First-principles data

1. α-cristobalite SiO₂(101) slab with 4.9 single Si–OH groups per square nanometer of surface, reaction O-Al(OMe)2* + H2O → O-Al(OH)(OMe)* + MeOH (co-reactant's ligand exchange; following O-H* + Al(OMe)3 → O-Al(OMe)2* + MeOH; the grafted Al is bonded to one O and one OH of the surface), 1.63 nm² cell: r²SCAN+rVV10 (remark: this method missed its lab check on barriers) transition-state energy above the adsorbed reactants 0.36 eV, saddle-point energy relative to the reactant asymptote -0.72 eV, reverse energy barrier from the product state before desorption 0.10 eV